r²SCAN+rVV10 run on F-doped silicon oxide (SiOF) with 7 at.% F (amorphous Si36F8O68 model), reaction Si-O + HCl → Si-Cl + H-O of one molecule with one Si-O bond, at one 1.6 Å bond picked as typical, with the attacked Si bonded to 3 O and 1 F, and the leaving O to 2 Si at an angle of 136° to the bond (remark: barely checked against measurements; the glass is a bond-switching model; probably about 0.2 eV too low, to judge by coupled cluster on molecules; the highest of 2 saddles) finished: E_TS (vs. free gas + empty glass) = 1.60 eV, energy barrier relative to the most stable pre-reaction complex at the bond = 0.79 eV
optB88-vdW//r²SCAN+rVV10 run on clean Ru(0001), reaction Hf(NMe2)4 → Hf(NMe2)3* + NMe2* (Hf(NMe2)4 = tetrakis(dimethylamido)hafnium) at a full inhibitor layer of benzaldehyde (bound by benzaldehyde → C7H5O* + ½ H2; 2.5 per nm²), 1.57 nm² cell (remark: not checked against measurements; an unconfirmed saddle; the inhibitors move aside, over an unknown barrier) finished: ΔE‡ relative to the separated reactants = 1.05 eV, activation barrier relative to the adsorbed state = 2.15 eV, ΔE_TS, inhibited minus uninhibited surface, each at its best site = 3.62 eV
optB88-vdW//r²SCAN+rVV10 run on amorphous Al2O3 surface bearing 7.2 OH groups per nm², reaction O-H* + MoO2Cl2 → O-MoO2Cl* + HCl at a full inhibitor layer of chlorotrimethylsilane (bound by SiMe3Cl + H* → SiC3H9* + HCl; 2.7 per nm²), less one molecule per cell,, 1.11 nm² cell (remark: not checked against measurements; one patch of a glass that a learned potential made; the slab has a lower form) finished: ΔE‡ relative to the separated reactants = -0.09 eV, activation barrier relative to the adsorbed state = 1.08 eV, reaction energy to the adsorbed products, relative to the separated reactants = -0.74 eV, overall reaction energy, separated reactants to separated products = -0.31 eV
rev-vdW-DF2//r²SCAN+rVV10 run on amorphous HfO2 surface bearing 6.7 OH groups per nm², reaction O-H* + MoCl5 → O-MoCl4* + HCl at a full inhibitor layer of aniline (bound by aniline + OH* → C6H6N* + H2O; 4.2 per nm²), less one molecule per cell,, 1.19 nm² cell (remark: not checked against measurements; one patch of a glass that a learned potential made) finished: ΔE‡ relative to the separated reactants = -0.40 eV, activation barrier relative to the adsorbed state = 0.76 eV, ΔE_TS, inhibited minus uninhibited surface, each at its best site = 1.23 eV
r²SCAN+rVV10 run on clean Cu(111), reaction RuO4 → RuO3* + O* at a full inhibitor layer of aniline (bound by aniline → C6H6N* + ½ H2; 5.4 per nm²), less one molecule per cell,, 1.48 nm² cell (remark: not checked against measurements; from a constrained structure, not a true saddle; the top may be a constrained point on the way into the layer) finished: ΔE‡ relative to the separated reactants = 0.17 eV, ΔE_TS, inhibited minus uninhibited surface, each at its best site = 2.98 eV
r²SCAN+rVV10 run on amorphous Ta2O5 surface bearing 4.7 OH groups per nm², reaction O-H* + Hf(NMe2)4 → O-Hf(NMe2)3* + HNMe2 (Hf(NMe2)4 = tetrakis(dimethylamido)hafnium) at a full inhibitor layer of bis(dimethylamino)dimethylsilane (bound by SiMe2(NMe2)2 + H* → SiC4H12N* + C2H7N; 3.1 per nm²), less one molecule per cell,, 1.27 nm² cell (remark: not checked against measurements; from a constrained structure, not a true saddle; one patch of a glass that a learned potential made; the slab has a lower form) finished: ΔE‡ relative to the separated reactants = -0.74 eV, activation barrier relative to the adsorbed state = 0.21 eV
rev-vdW-DF2//r²SCAN+rVV10 run on clean Co(0001), reaction Hf(NMe2)4 → C8H23HfN4* + H* (by C-H scission; Hf(NMe2)4 = tetrakis(dimethylamido)hafnium) at a full inhibitor layer of acetylacetone (enol) (bound by Hacac → C5H7O2* + ½ H2; 2.7 per nm²), less one molecule per cell,, 1.47 nm² cell (remark: not checked against measurements) finished: ΔE‡ relative to the separated reactants = -0.23 eV, activation barrier relative to the adsorbed state = 0.15 eV, reaction energy to the adsorbed products, relative to the separated reactants = -0.80 eV
optB88-vdW//r²SCAN+rVV10 run on clean Mo(110), reaction [C4H9S]* + Ru(tmm)(CO)3 → [C4H9S]Ru(tmm)(CO)2* + CO (Ru(tmm)(CO)3 = tricarbonyl(trimethylenemethane)ruthenium) at a full inhibitor layer of butanethiol (bound by BuSH → C4H9S* + ½ H2; 5.9 per nm²), 1.54 nm² cell (remark: not checked against measurements; from a constrained structure, not a true saddle; other bonds change too) finished: ΔE‡ relative to the separated reactants = 3.57 eV, activation barrier relative to the adsorbed state = 4.04 eV